First-principles data

Compound	System	Theory	Change in the cation's energy on relaxing from the neutral's geometry [eV]	Change in the anion's energy on relaxing from the neutral's geometry [eV]
gaseous RuOCl3	name: trichlorooxoruthenium	ωB97M-V//ωB97X-D3(BJ)	-0.23	-0.41
gaseous MoFCl5	name: pentachlorofluoromolybdenum	ωB97M-V//ωB97X-D3(BJ)	-1.20	-0.26
gaseous LaCl2(OiPr)	name: dichloro(isopropoxo)lanthanum	ωB97M-V//ωB97X-D3(BJ)	-0.81	-0.07
gaseous OsO3	name: osmium trioxide	ωB97M-V//ωB97X-D3(BJ)	-0.18	-0.31